First-principles data

Within HSE06, HgSiI2F6 (P-1) is found to have a calculated band gap of 2.90 eV.

Within r2SCAN+U, magnesium tin vanadium oxide (MgSn2VO6) (R3) is found to have a formation energy of -2.20 eV/atom.